DFT results

Crystal	Space group	Functional	Remark	Mixing enthalpy with respect to P4/mmm CdSnHg$_2$Te$_4$ and P4/mmm CdSnHg$_2$S$_4$ [meV per atom]
CdSnHg2Te2S2	P4/mmm	DFT (PBE)	doubtful: it includes the strain energy of another functional's geometry	23.07